## orthorhombic InCu3Au (Imma), (001) surface plane, 6.4 Å film
r2SCAN meta-GGA results
average nearest-neighbor distance: 2.488 Å
separation of the film's two opposite outermost atomic planes: 4.758 Å
minimum distance between any two atoms: 2.382 Å

## LaNi2BiAs (P4/nmm), (100) surface, 4.4 Å film
r2SCAN meta-GGA results
average nearest-neighbor distance: 2.547 Å
separation of the film's two opposite outermost atomic planes: 2.956 Å
minimum distance between any two atoms: 2.416 Å

## Pt2TaMg, (110) film, about 12 Å thick, with Zn for the outermost Mg
DFT (PBEsol) results
average nearest-neighbor distance: 2.744 Å
thickness d from the bottommost to the topmost atom: 10.27 Å
substituent–host nearest-neighbor distance in the film: 2.828 Å

## orthorhombic CoVGe (Pnma), (100) surface plane, 8.9 Å film
r2SCAN meta-GGA results
average nearest-neighbor distance: 2.310 Å
separation of the film's two opposite outermost atomic planes: 7.363 Å
minimum distance between any two atoms: 2.251 Å

## tetragonal MoW2Nb3 (P4mm), (110) surface plane, 6.8 Å film
r2SCAN meta-GGA results
average nearest-neighbor distance: 2.717 Å
separation of the film's two opposite outermost atomic planes: 4.684 Å
minimum distance between any two atoms: 2.642 Å

## tetragonal ordered W0.75Mo0.25 (I4/mmm), (100) surface plane, 8.9 Å film
r2SCAN meta-GGA results
average nearest-neighbor distance: 2.676 Å
separation of the film's two opposite outermost atomic planes: 6.605 Å
minimum distance between any two atoms: 2.669 Å

## MgHfPt2Sb2 (I-42d), (110) surface, 4.5 Å film
r2SCAN meta-GGA results
average nearest-neighbor distance: 2.611 Å
separation of the film's two opposite outermost atomic planes: 2.924 Å
minimum distance between any two atoms: 2.508 Å

## Al2SiSe (I-42d), (110) surface, 6.0 Å film
r2SCAN meta-GGA results
average nearest-neighbor distance: 2.422 Å
separation of the film's two opposite outermost atomic planes: 4.668 Å
minimum distance between any two atoms: 2.387 Å